Computed values

Within r2SCAN+U shifted to the HSE06 gap, monoclinic Li4FeSi2O7 (Cc, #9) is found to have a n (λ = 589 nm, E at 13° to c) of 1.66, a b-axis refractive index at 589 nm of 1.66 and a RI at 589 nm (vibration direction 17° from a) of 1.67.

K2CdZr3S8 (R3m) was studied in r2SCAN+rVV10 shifted to the HSE06 gap, where its n⊥c (λ = 589 nm) equals 3.03 and its refractive index for 589 nm light polarised parallel to the c-axis equals 2.33.